Computed values

With PET-MAD-S 1.6 (machine-learned potential), we obtain for the neutral Cu vacancy (V(Cu)) (site 1 of 2) in Cu2GeSe3 in Cc, no. 9 (36-site supercell, all Δμ = 0 relative to the elemental phases) a defect formation energy of 0.24 eV.